Simulation summary

gaseous GaH3(PH3), name: trihydrido(phosphine)gallium | binary-encounter-Bethe (BEB) theory on Hartree-Fock orbitals with an ωB97M-V threshold (remark: not checked against measurements) | electron-impact ionization rate constant (Maxwellian EEDF, Te = 2 eV): 3e-16 m³/s | electron-impact ionization rate constant (Maxwellian EEDF, Te = 3 eV): 2.4e-15 m³/s | electron-impact ionization rate constant (Maxwellian EEDF, Te = 5 eV): 1.5e-14 m³/s | electron-impact ionization rate constant (Maxwellian EEDF, Te = 10 eV): 7.1e-14 m³/s
gas-phase ion-pair formation e⁻ + 4-CF3C6H4NH2 → C7H6F2N⁺ (SMILES Nc1ccc([C](F)F)cc1) + F⁻ + e⁻, parent molecule: 4-(trifluoromethyl)aniline | B2GP-PLYP-D3(BJ)//ωB97X-D3(BJ) (remark: not checked against measurements) | minimum energy thermochemically required for the reaction at 0 K: 7.61 eV
cubic Rh (elemental rhodium) (space group Fm3̄m), migration of a substitutional In impurity atom into a neighboring V_Rh, d = 2.69 Å, Δ(x, y, z) = (0, 0.5, 0.5) in fractional coordinates | r2SCAN + a wind-force scattering model (remark: this method missed its lab check; its sign is often wrong in transition metals) | electromigration wind-force coefficient K, Z*_wind × ρ, with j parallel to the jump vector (negative = force in the direction of electron flow): 45 micro-ohm cm
CCHCHCHC adsorbed on the Al/Ni termination of NiAl(110) | rev-vdW-DF2 | d(C_ads–Ni_surf), shortest: 1.86 Å | d(C_ads–Al_surf), shortest: 2.11 Å | length of the longest C-C bond within the adsorbed species: 1.42 Å | length of the longest C-H bond within the adsorbed species: 1.10 Å
O-site Cl dopant in low-density a-InGaZnO₄ (5.53 g/cc), on O site, pre-defect bond distances 1.87 Å to Ga and 2.11/2.24/2.42 Å to In, EC − EF = 0, w.r.t. ½Cl₂ and ½O₂ | HSE06 (remark: a learned potential made the glass; not checked against measurements; one site in one model) | defect formation energy, q = -1: 3.58 eV
Si₂N₂O on (001)-oriented Si, Si atom (bonded to 4 Si at 2.35 to 2.38 Å; 9.0 Å into the Si from the interface) in a stack | HSE06 ΔSCF (remark: atoms' shifts narrowly missed their lab check; one small model of the interface; the frozen core made Si's shifts 12% too large in test molecules) | Si 2p chemical shift from the average binding energy in the bulk-like region of the elemental Si: 0.00 eV
rutile SnO2 (space group P42/mnm), Nb on Sn's site, charge +1 | r2SCAN (remark: such values missed their lab check) | oxygen 1s initial-state chemical shift in binding energy, referenced to the perfect lattice and averaged over the 2 atoms in the lower-valued of 2 distinct sets lying 2.0 Å from the centre of the defect: 0.59 eV | average initial-state O 1s core-level shift (CLS, binding-energy scale) from pristine bulk for 4 atoms in the shell 2.0 Å from the defect center, higher in value of the shell's 2 environments: 0.68 eV | initial-state O 1s core-level shift (CLS) in binding energy vs. pristine bulk, mean over 4 atoms 3.6 Å from the defect centre: 0.30 eV
gaseous TaHCl⁻, triplet, anion of: chlorohydridotantalum | ωB97X-D3(BJ) (remark: a ground state's spin is unsure) | r(Ta-H): 1.873 Å | r(Ta-Cl): 2.388 Å | Cl–Ta–H valence angle: 180 deg
HfO₂ in the tetragonal P42/nmc phase with 6.25% titanium substitution on the cation sublattice, epitaxially strained to the (001) plane of the polar phase at -3% biaxial strain, in its own lowest-energy orientation, single Hf₃₀Ti₂O₆₄ SQS | LDA (remark: the same calculation in r2SCAN+rVV10 missed its lab check; the tetragonal cell is distorted, and is tetragonal only on average) | mean static k value at fixed strain: 32.3 | static dielectric constant ε33 along the film normal (fixed strain, 4-fold axis along the normal): 18.5 | smallest eigenvalue of the static εr tensor at zero strain change: 18.5 | intermediate principal static dielectric constant at constant strain: 35.1 | largest principal static dielectric constant at fixed strain: 43.3
copper cluster (n = 4) on a bare alpha-phase Al₂O₃(0001) substrate, lowest-energy geometry found, no chemical reaction with the support | r2SCAN+rVV10 (remark: this method missed its lab check; the flat form isn't level) | average adatom–adatom binding energy per atom of the cluster, isolated-adatom reference (positive = attractive): 1.24 eV | ΔE for detaching one adatom to infinite separation on the surface: 1.85 eV | energy per atom above the bulk-metal reference: 1.49 eV | E_bind per atom, free-atom reference (positive = stable): 2.64 eV | dissociation energy into adsorbed 2-atom and 2-atom clusters: 1.10 eV
the reaction cod* → cyclo[CH2CH2CHCHCH2CHCHCH]* + H* on Si-terminated PtSi(011) (axes b < a < c), cod: 1,5-cyclooctadiene | harmonic transition-state theory on r2SCAN+rVV10//rev-vdW-DF2 (remark: the same calculation in rev-vdW-DF2 missed its lab check on barriers) | log10 of the forward rate constant in s⁻¹ at 200 °C: 2.0 | log10 of the forward rate constant in s⁻¹ at 300 °C: 3.8 | log10 of the forward rate constant in s⁻¹ at 400 °C: 5.1 | log10 of the reactive sticking probability at 300 °C: 0.0
hexagonal ZrB₂ (zirconium boride) (space group P6/mmm), interstitial Al (Alᵢ) diffusion | r2SCAN (remark: not checked against measurements; a lower path may be missing) | migration barrier in all three dimensions: 4.29 eV | interstitial migration energy Em along a path that never takes a substitutional site: 0.64 eV